DFT results

## orthorhombic Y2GaSi (Amm2), temperature: 1200
PET-OMat results
difference between the largest and the smallest expansion along the cell's axes, from 300 K to 1200 K, in dynamics under a universal potential: 5.7 10⁻⁶/K

## cubic Y4CoGa12 (Im-3m), temperature: 1200
PET-MAD results
difference between the largest and the smallest expansion along the cell's axes, from 300 K to 1200 K, in dynamics under a universal potential: 0.0 10⁻⁶/K

## Cs2Mg3SnP4 (Ibam), temperature: 1200
PET-MAD results
difference between the largest and the smallest expansion along the cell's axes, from 300 K to 1200 K, in dynamics under a universal potential: 13.3 10⁻⁶/K

## rhombohedral Zr3O (R-3c), temperature: 1200
PET-MAD results
difference between the largest and the smallest expansion along the cell's axes, from 300 K to 1200 K, in dynamics under a universal potential: 1.5 10⁻⁶/K